Crystal, Space group, Theory, Bulk elastic modulus [GPa]
MgYScAl, F-43m, PBEsol, 62
NbLa₂LiO₆, "P2₁/c, #14", PBEsol, 103